Calculated properties

According to DFT-PBEsol, C1 Nb1 Sn1 W1 (P-6m2) has a V/N of 15.0 Å3/atom.
According to PET-OMat-S (machine-learned potential), As1 In6 P2 Sb3 (P3m1) has a lowest zone-centre optic mode frequency (negative when imaginary) of 21.54 1/cm.
According to DFT-PBEsol, ordered Ge₀.₁Si₀.₉ (I-4) (remark: doubtful) has an electron effective mass m* of 0.26 m_e.
At the HISS level, Hg1 Mn1 S2 (P3m1) shows a highest spin moment of any atom of 4.580 μB.
At the DFT (LDA) level, As4 Br4 S3 Se1 (Cm) shows a directional harmonic mean hole mass ⟨1/mh*⟩⁻¹ of 1.110 m_e.
According to N12-SX, scheelite-type YVO₄ (I4₁/a) has a calculated bandgap energy of 4.41 eV. In experiments on YVO4 (I41/amd), the band gap is 3.8 eV.
At the DFT-PBEsol level, Ag1 F6 Si1 (P-1) (remark: doubtful) shows a crystal density of 4.142 g/cm^3 and a b lattice parameter of 5.072 Å.
According to DFT-PBEsol, Eu2 Ge6 Pd1 Pt1 (Amm2) has a calculated bandgap energy of 0.00 eV.
According to DFT-HSE06, Al1 H1 Sn1 Sr1 (P3m1) has a lowest zone-centre optic mode frequency (negative when imaginary) of 104.4 1/cm.
According to GW (G₀W₀@r2SCAN), Cu4 In3 O8 Y1 (R-3m) has a calculated bandgap energy of 2.17 eV.
At the DFT-PBEsol level, Mo3 Pt1 Ti4 (Pmmm) shows a lowest zone-centre optic mode frequency (negative when imaginary) of 96.34 1/cm, an EPC constant λ of 0.655 and a conduction-electron mean free path at 300 K of 3.599 nm.
According to SevenNet-0 (machine-learned potential), ordered Ge₀.₅Sn₀.₅Te₀.₅Se₀.₅ (Cm) (remark: doubtful: it relaxed to a cell whose proportions differ from the given one's by over 8%) has a θD from elastic constants of 110.6 K.
At the PET-OMAD-S (machine-learned potential) level, ordered In₀.₂Ga₀.₂Al₀.₆N (Imm2) shows a formation energy from the elements of -0.97 eV atom⁻¹.
According to DFT-HSE06, ordered Hf₀.₅Zr₀.₅CoAs (P-4m2) (constrained to the HfZrIr₂As₂ lattice) has a calculated bandgap energy of 1.48 eV.
At the HSE12+SOC level, Hf1 In3 Nb2 Ti6 (Cmmm) shows a V/N of 18.6 Å3/atom.
At the DFT-PBEsol level, defect chalcopyrite MnGa₂S₄ ((001)-plane biaxial strain: +3%) shows a lowest zone-centre optic mode frequency (negative when imaginary) of 101.0 1/cm.
At the DFT-HSE06 level, C1 Hf1 N1 Zr1 (P4/mmm) shows a DOS within ~0.2 eV of EF of 0.183 states/eV per atom and a mean Fermi speed of 10.79 10⁵ m/s.
At the DFT-HSE06 level, La1 Ni1 O2 (P4/mmm) (remark: doubtful; without LO-TO splitting) shows an ω_max(Γ) of 555 1/cm.
According to SOGGA, Ca1 Ga2 O7 Sb2 (R32) has a calculated bandgap energy of 3.06 eV.
At the HSE03 level, S2 Se2 Te1 Ti1 (P-1) (+3.6% (100) biaxial strain, out-of-plane dimension fixed) shows a calculated minimum direct band gap of 0.573 eV.
According to MACE-MPA-0 (machine-learned potential), ordered Ga₀.₅Al₀.₅BP₂ (Pm) ((100)-plane biaxial strain: -1.6%) (remark: without LO-TO splitting) has an ω_max(Γ) of 545 1/cm.
According to rev-vdW-DF2, BeSe (P-3m1) has a formation energy from the elements of -0.73 eV atom⁻¹.
According to DFT-PBEsol, Be2 Cd1 Se5 Zn2 (R3m) (remark: without LO-TO splitting) has an ω_max(Γ) of 540 1/cm.
According to DFT-r2SCAN, Ag4Cu (Immm) has a crystal density of 10.16 g/cm^3, a mean distance to the closest neighbouring atom of 2.779 Å, an a-axis length of 2.885 Å, a b lattice parameter of 3.878 Å, a lattice parameter c of 14.46 Å and an average Cu-site bond length (12 nearest neighbors) of 2.805 Å.